compound; method; result
β-Al0.75In0.25GaO3/β-Al0.25Ga1.75O3 on β-Al0.75In0.25GaO3(010); a dielectric-dependent hybrid + spin-orbit coupling; "electron barrier from the first layer into the second -0.251 eV; computed first layer's gap 5.548 eV; computed second layer's gap 5.261 eV"
P-4m2 Ga2AsP (001) [zincblende (100)]/I4_1/a SrWO4 (001); r2SCAN+rVV10; "work of separation 0.88 J/m²; shortest distance across 2.07 Å; interface dipole 1.18 eV"